HSE06 hybrid DFT predicts that tetragonal CaTiO3 (-0.75% [110] uniaxial strain) (remark: doubtful) has a harmonic average of the effective mass of holes over crystal directions of 1.787 m₀.